Simulation summary

silicon (100) surface in the 2×1 reconstruction with one iodine atom at each end of every dimer, etch step (*Si)2(*SiI)SiI + MeOH(g) → (*Si)2(*SiI)Si(OCH3) + HI(g) (MeOH replacing I), 1.18 nm² cell by rev-vdW-DF2//r²SCAN+rVV10 (remark: not checked against measurements; includes the strain of a crowded layer) -> pre-reaction adsorption energy (negative = favorable) -0.23 eV, reaction energy ΔE$_{r}$ (free reactants → free products) 0.11 eV, ΔE on going from isolated reactants to isolated products at the preferred site among those tested 0.02 eV
(101) face of α-cristobalite (SiO$_{2}$) bearing 4.9 single silanols (≡Si–OH) per square nanometre, reaction Y-O-H* + ZnEt2 → Y-O-ZnEt* + C2H6 (next cycle's ligand exchange; following O-H* + YCp3 → O-Y(C5H5)2* + CpH and then O-Y(C5H5)2* + H2O → O-Y(C5H5)(OH)* + CpH and then O-Y(C5H5)(OH)* + H2O → O-Y(OH)2* + CpH; the grafted Y is bonded to three O and one OH of the surface), 1.63 nm² cell by r²SCAN+rVV10 (remark: not checked against measurements; a surface group had already gained or lost an atom, unlike in the equation; the reference surface relaxed to a lower form; the starting fragment isn't quite the equation's) -> adsorption energy prior to reaction (negative values indicate binding) -1.13 eV, reaction energy after byproduct desorption, relative to the separated reactants -1.12 eV, energy of the adsorbed products relative to the separated reactants, prior to desorption -1.46 eV, desorption energy of the gas-phase product 0.34 eV
(0001) surface of β-Si$_{3}$N$_{4}$ terminated by NH$_{2}$ (6.0 nm⁻²) and NH (6.0 nm⁻²), etch step (*N)ZrF3 + HF(g) → *NH + ZrF4(g) (HF breaking the last Zr-N back bond; once the site has reacted with 2 HF; Zr in place of the reacting Si atom; the site also has a dative bond to *NH2), 1.50 nm² cell by RPBE//r²SCAN+rVV10 (remark: not checked against measurements) -> pre-reaction adsorption energy (negative = favorable) -0.55 eV
Ge(111) covered by 1 ML H (one per top Ge atom), etch step (*Ge)3GeI + I2(g) → (*Ge)2GeI2 + *GeI (I2 breaking the Ge-Ge back bond), 1.25 nm² cell by RPBE//r²SCAN+rVV10 (remark: not checked against measurements) -> pre-reaction adsorption energy, negative for a bound state 0.04 eV
chlorinated α-Al$_{2}$O$_{3}$(0001) with terminal Cl at 5.1 nm⁻² and bridging OH at 5.1 nm⁻², reaction O-H* + Ta(NMe2)5 → O-Ta(NMe2)4* + HNMe2 (first ligand exchange), 1.37 nm² cell by rev-vdW-DF2//r²SCAN+rVV10 (remark: not checked against measurements) -> adsorption energy prior to reaction, negative for binding -0.46 eV, best-site reaction energy including product desorption, from separated reactants to separated products (best of the sites found) 0.53 eV
hydroxylated anatase TiO2(001), with 4.7 terminal OH per nm², reaction O-H* + TiCp(NMe2)3 → O-Ti(NMe2)3* + CpH (first ligand exchange), 1.28 nm² cell by rev-vdW-DF2//r²SCAN+rVV10 (remark: not checked against measurements; charge probably enters the slab's conduction band, so it's sensitive to the k-mesh and method) -> adsorption energy prior to reaction, negative for binding -0.63 eV
hydroxylated wurtzite ZnO(0001), with 5.6 bridging OH per nm², reaction OH* + tBuOH → OtBu* + H2O (surface group's replacement), 1.08 nm² cell by RPBE//r²SCAN+rVV10 (remark: not checked against measurements; the polar slab has an unscreened field) -> adsorption energy prior to reaction, negative for binding -0.07 eV, best-site reaction energy including product desorption, from separated reactants to separated products (best of the sites found) 0.50 eV
Si$_{0.5}$Ge$_{0.5}$(100)-(2×1):H (one H per dimer atom), etch step (*Ge)2(*SiH)Ge• + CF3I(g) → (*Ge)2(*SiH)GeI + CF3(g) (the dangling bond taking I from CF3I), 1.22 nm² cell by HSE06-D3(BJ)//r²SCAN+rVV10 (remark: not checked against measurements; one random arrangement of the alloy) -> pre-reaction adsorption energy (negative = favorable) -0.41 eV, reaction energy ΔE$_{r}$ (free reactants → free products) -0.56 eV, ΔE (separated reactants → adsorbed products) -0.68 eV, desorption energy of the gas-phase product 0.12 eV